Formula	System	Method	Remark	Result
amorphous Si₃N₄, surface groups: 4.3 NH₂/nm² + 4.3 NH/nm²	reaction N-H* + Ru(tmm)(CO)3 → N-Ru(CO)3(tmm·H)* (Ru(tmm)(CO)3 = tricarbonyl(trimethylenemethane)ruthenium) at a full inhibitor layer of methanesulfonic acid (bound by MeSO3H + NH2* → CH3SO3* + NH3; 3.4 per nm²), less one molecule per cell,, simulation cell cross-section 1.16 nm²	r2SCAN+rVV10	not checked against measurements; its edge-sharing tetrahedra may be unusually reactive; one patch of a glass that a learned potential made; the slab has a lower form	ETS relative to the separated reactants 1.21 eV; Ea from the adsorbed state 1.87 eV; ΔE‡ shift of the TS level by the inhibitor (inhibited − uninhibited, best site on each) 0.83 eV; energy change of reaction from isolated reactants to adsorbed products 0.70 eV
amorphous SiO₂ surface with an OH density of 4.1 nm⁻²	reaction Ru(tmm)(CO)3 → Ru(tmm)(CO)2* + CO (Ru(tmm)(CO)3 = tricarbonyl(trimethylenemethane)ruthenium) at a full inhibitor layer of butanoic acid (bound by nPrCOOH + OH* → C4H7O2* + H2O; 3.4 per nm²), less one molecule per cell,, simulation cell cross-section 1.45 nm²	optB88-vdW//r2SCAN+rVV10	not checked against measurements; an unconfirmed saddle; one patch of a glass that a learned potential made; the slab has a lower form	ETS relative to the separated reactants 0.76 eV; Ea from the adsorbed state 1.56 eV; ΔE‡ shift of the TS level by the inhibitor (inhibited − uninhibited, best site on each) 0.05 eV
clean Ru(0001)	reaction Ru(EtCp)2 → C14H17Ru* + H* (by C-H scission; Ru(EtCp)2 = bis(ethylcyclopentadienyl)ruthenium) at a full inhibitor layer of ethanethiol (bound by EtSH → C2H5S* + ½ H2; 6.3 per nm²), less one molecule per cell,, simulation cell cross-section 1.57 nm²	optB88-vdW//r2SCAN+rVV10	not checked against measurements; an unconfirmed saddle	ETS relative to the separated reactants 0.58 eV; Ea from the adsorbed state 1.36 eV; ΔE‡ shift of the TS level by the inhibitor (inhibited − uninhibited, best site on each) 2.26 eV
clean W(110)	reaction Ru(EtCp)2 → C14H17Ru* + H* (by C-H scission; Ru(EtCp)2 = bis(ethylcyclopentadienyl)ruthenium) at a full inhibitor layer of butanethiol (bound by BuSH → C4H9* + S* + ½ H2; 2.7 per nm²), less one molecule per cell,, simulation cell cross-section 1.48 nm²	optB88-vdW//r2SCAN+rVV10	not checked against measurements	ETS relative to the separated reactants -0.44 eV; Ea from the adsorbed state 1.19 eV; ΔE‡ shift of the TS level by the inhibitor (inhibited − uninhibited, best site on each) 2.68 eV
amorphous HfO₂ surface with an OH density of 6.7 nm⁻²	reaction O-H* + Hf(NMe2)4 → O-Hf(NMe2)3* + HNMe2 (Hf(NMe2)4 = tetrakis(dimethylamido)hafnium) at a full inhibitor layer of 3-hexyne (bound by hexyne + H* → C6H11*; 2.5 per nm²), less one molecule per cell,, simulation cell cross-section 1.19 nm²	rev-vdW-DF2//r2SCAN+rVV10	not checked against measurements; one patch of a glass that a learned potential made	ETS relative to the separated reactants -0.49 eV; Ea from the adsorbed state 0.37 eV; ΔE‡ shift of the TS level by the inhibitor (inhibited − uninhibited, best site on each) 1.18 eV; energy change of reaction from isolated reactants to adsorbed products -1.43 eV; overall energy change of reaction from isolated reactants to isolated products -1.18 eV
TiN (100), bare	reaction [C5HF6O2]* + Ru(EtCp)2 → EtCp* + [C5HF6O2]Ru(EtCp)* (Ru(EtCp)2 = bis(ethylcyclopentadienyl)ruthenium) at a full inhibitor layer of hexafluoroacetylacetone (enol) (bound by Hhfac → C5HO2F6* + ½ H2; 2.8 per nm²), simulation cell cross-section 1.78 nm²	r2SCAN+rVV10	not checked against measurements; from a constrained structure, not a true saddle	ETS relative to the separated reactants 7.79 eV
amorphous Al₂O₃ surface with an OH density of 7.2 nm⁻²	reaction O-[C4H12NSi]* + WCl5 → O-WCl4* + [C4H12NSi]Cl at a full inhibitor layer of bis(dimethylamino)dimethylsilane (bound by SiMe2(NMe2)2 + H* → SiC4H12N* + C2H7N; 1.8 per nm²), simulation cell cross-section 1.11 nm²	rev-vdW-DF2//r2SCAN+rVV10	not checked against measurements; from a constrained structure, not a true saddle; one patch of a glass that a learned potential made; the slab has a lower form; the true top may be higher	ETS relative to the separated reactants -0.37 eV; Ea from the adsorbed state 0.42 eV